Calculated properties

| Formula | Space group | Theory | E$_{form}$ [eV per atom] |
|---|---|---|---|
| Ba$_{4}$Zn$_{4}$N | I4/mmm | r2SCAN+rVV10 | -0.28 |
| Cs3ScSe3 | C2/m | r2SCAN | -1.66 |
| Ta$_{5}$Nb$_{2}$ | I4/mmm | r2SCAN | 0.00 |
| Sc$_{3}$GeTe$_{2}$ | Fddd | r2SCAN | -1.26 |
| Cu$_{2}$SiTeSe$_{2}$ | Imm2 | r2SCAN | -0.27 |
| C15 TaV$_{2}$ | - | LDA | -0.10 |
| Ti3C2 | C2/m | r2SCAN | -0.84 |
| Ni$_{8}$Al | I4/mmm | r2SCAN | -0.17 |